Calculated properties

Calculations on MgSc2SiS6 (R-3) with SevenNet-0 (machine-learned potential) (remark: without LO-TO splitting) yield an ω_max(Γ) of 344 cm-1. Calculations on HfZr5S6 (P-62m) with DFT (PBEsol) (remark: without LO-TO splitting) yield an ω_max(Γ) of 382 cm-1. Calculations on LuZrInAl (P4mm) with PET-OMAD-S (machine-learned potential) (remark: without LO-TO splitting) yield an ω_max(Γ) of 282 cm-1. With DFT (PBEsol), we obtain for Sc5PTe4 (Immm) (remark: without LO-TO splitting) an ω_max(Γ) of 361 cm-1.